| crystal | symmetry | case | method | remark | result | lab value |
|---|---|---|---|---|---|---|
| lanthanum niobate | P-4m2, #115 | with the lattice vectors of YNbO4 | PBEsol | doubtful | harmonic average of the effective mass of holes over crystal directions 1.144 m_0 | - |
| rock-salt KBr | Fm-3m | - | PBE | - | harmonic average of the effective mass of holes over crystal directions 1.358 m_0 | - |
| lithium sulfide | Fm-3m, #225 | with the lattice vectors of Li2Se | PBEsol | - | harmonic average of the effective mass of holes over crystal directions 0.761 m_0 | - |
| MgZn5S4Te2 | P3m1, #156 | (0001) plane strained biaxially by +4.5% | GLLB-SC | - | harmonic average of the effective mass of holes over crystal directions 0.405 m_0 | - |
| beryllium cadmium oxide (BeCd3O4) | I-42m, #121 | - | PBEsol | - | harmonic average of the effective mass of holes over crystal directions 1.512 m_0 | - |
| TiGeSiO6 | P2, #3 | uniaxial [010] strain of -3%, laterally clamped | GLLB-SC | doubtful | harmonic average of the effective mass of holes over crystal directions 3.679 m_0 | - |
| TiO2 | P3121 | +1% uniaxial strain along [0001] | rSCAN | doubtful | harmonic average of the effective mass of holes over crystal directions 1.708 m_0 | unstrained TiO2 (anatase, I41/amd): hole mass 0.8 m_e (298 K) |
| M'-lutetium tantalate | P2/c, #13 | -1% uniaxial strain parallel to [010] | PBE | - | harmonic average of the effective mass of holes over crystal directions 1.873 m_0 | - |
| Al3P2As | P3m1 | +0.8% biaxial strain in the (0001) plane | revPBE+D3(BJ) | - | harmonic average of the effective mass of holes over crystal directions 0.325 m_0; strain energy per atom 1.569 meV atom⁻¹; average in-plane stress (tensile positive) 1.510 GPa | - |
| tantalum niobium vanadium oxide (TaNbV2O10) | P4, #75 | shear strain of +3.38% between the [100] and [001] directions | PBEsol | doubtful | harmonic average of the effective mass of holes over crystal directions 1.662 m_0 | - |
| GeSi3 | Cm, #8 | -0.75% uniaxial strain parallel to [100] | LDA | - | harmonic average of the effective mass of holes over crystal directions 0.202 m_0 | - |
| Mg2CdZn3O6 | P3m1 | -1% biaxial strain in the (11-20) plane | PBE | - | harmonic average of the effective mass of holes over crystal directions 1.151 m_0; strain energy per atom 1.962 meV atom⁻¹; average in-plane stress (tensile positive) -2.858 GPa | - |
| ferroelectric lithium niobate | - | +2% uniaxial strain parallel to [11-20] | PBE | doubtful | harmonic average of the effective mass of holes over crystal directions 2.021 m_0 | - |
| scandium aluminum nitride (Sc2AlN3) | Immm, #71 | +3% (001) biaxial strain, out-of-plane dimension fixed | r²SCAN | - | harmonic average of the effective mass of holes over crystal directions 0.448 m_0; strain energy per atom 30.16 meV atom⁻¹; average in-plane stress (tensile positive) 14.82 GPa | - |
| Ti2Pt2GeSi | R3m, #160 | (11-20) plane strained biaxially by -1% | PBEsol | - | harmonic average of the effective mass of holes over crystal directions 0.742 m_0; strain energy per atom 3.221 meV atom⁻¹; average in-plane stress (tensile positive) -3.100 GPa | - |
| potassium tin arsenide (K5SnAs3) | P21/c, #14 | (001) plane strained biaxially by +0.5% | PBEsol | - | harmonic average of the effective mass of holes over crystal directions 0.383 m_0 | - |